Calculated properties

| Formula | Space group | System | Functional | Static SCPH frequency of the lowest zone-center optical mode at 300 K using an MLIP [1/cm] |
|---|---|---|---|---|
| cubic antiperovskite Ca$_{3}$NSb | - | temperature: 300 | PET-MAD, anharmonic (SCPH), static frequency at 300 K, on a structure that the potential relaxed and DFT didn't | 116 |
| PoSnTh$_{2}$ | R$\bar{3}$m | temperature: 300 | PET-MAD, anharmonic (SCPH), static frequency at 300 K, on a structure that the potential relaxed and DFT didn't | 84 |
| CsF$_{3}$O$_{3}$Ti$_{2}$ | R3m | temperature: 300 | PET-MAD, anharmonic (SCPH), static frequency at 300 K, on a structure that the potential relaxed and DFT didn't | 56 |
| CaILaO$_{2}$ | Cmcm | temperature: 300 | PET-MAD, anharmonic (SCPH), static frequency at 300 K, on a structure that the potential relaxed and DFT didn't | 43 |
| ordered Cs$_{0.5}$Rb$_{0.5}$I | R$\bar{3}$m | temperature: 300 | PET-OMAD, anharmonic (SCPH), static frequency at 300 K (on a structure that the potential relaxed and DFT didn't) | 40 |
| AgCaSb | P6$_{3}$mc | temperature: 300 | PET-OMAD, anharmonic (SCPH), static frequency at 300 K (on a structure that the potential relaxed and DFT didn't) | 65 |
| TlAcF6 | R-3 | temperature: 300 | PET-MAD, anharmonic (SCPH), static frequency at 300 K (on a structure that the potential relaxed and DFT didn't) | 87 |
| inverse perovskite Ca$_{3}$OSn | - | temperature: 300 | PET-MAD, anharmonic (SCPH), static frequency at 300 K, on a structure that the potential relaxed and DFT didn't | 123 |
| BeFPSr | P4/nmm | temperature: 300 | PET-OMat, anharmonic (SCPH), static frequency at 300 K, on a structure that the potential relaxed and DFT didn't | 103 |
| CsF$_{6}$NaSi | F$\bar{4}$3m | temperature: 300 | PET-MAD, anharmonic (SCPH), static frequency at 300 K, on a structure that the potential relaxed and DFT didn't | 112 |
| Ag$_{2}$CaCdI$_{6}$ | R$\bar{3}$ | temperature: 300 | PET-OMAD, anharmonic (SCPH), static frequency at 300 K (on a structure that the potential relaxed and DFT didn't) | 30 |
| AgCaCl$_{3}$ | C2/m | temperature: 300 | PET-OMAD, anharmonic (SCPH), static frequency at 300 K (on a structure that the potential relaxed and DFT didn't) | 19 |